First-principles data

| compound | case | theory | remark | pre-reaction adsorption energy (negative = energetically favorable) [eV] | overall reaction energy ΔE (isolated reactants → isolated products) [eV] | ΔE_rxn (separated reactants → separated products, best site found) [eV] | energy change on going from infinitely separated reactants to surface-bound products, before any desorb [eV] | desorption energy E_des of the gaseous product [eV] |
|---|---|---|---|---|---|---|---|---|
| low-cristobalite SiO2(101) carrying 4.9 single (Q³) SiOH groups per 100 Å² | reaction O-GaEt2* + H2O2 → O-GaEt(OEt)* + H2O (oxidant's insertion; following O-H* + GaEt3 → O-GaEt2* + C2H6; the grafted Ga is bonded to one O and one OH of the surface), 1.63 nm² cell | rev-vdW-DF2//r2SCAN+rVV10 | not checked against measurements | -0.71 | -3.45 | -3.72 | -3.60 | 0.15 |